First-principles data

Formula; Space group; Case; Theory; Result
IrGaGe; F-43m; -; PBEsol+SOC; "mean density of states in a window of roughly ±0.2 eV centred on E_F 0.558 states/eV per atom; Fermi-surface average of v_F 6.427 10⁵ m/s"
Co4GaAlSn2; Pmmm; -; PBEsol+SOC; "mean density of states in a window of roughly ±0.2 eV centred on E_F 0.435 states/eV per atom; maximum site-projected spin moment 0.653 μB; maximum absolute m_orb over all atomic sites 0.033 μB"
MgTiGa2; P4/mmm, no. 123; at the lattice parameters of MgZrGa2; HSE06 hybrid DFT; "mean density of states in a window of roughly ±0.2 eV centred on E_F 0.319 states/eV per atom; Fermi-surface average of v_F 6.130 10⁵ m/s"
MgGa; P-6m2, no. 187; -; DFT (PBEsol); "mean density of states in a window of roughly ±0.2 eV centred on E_F 0.370 states/eV per atom; Fermi-surface average of v_F 12.26 10⁵ m/s; directionally averaged bare plasma frequency 9.569 eV; intraband plasma energy for polarisation parallel to the basal plane 9.882 eV; c-axis Drude plasma frequency 8.910 eV; orientationally averaged ρλ figure of merit 7.446 10⁻¹⁶ Ω m²"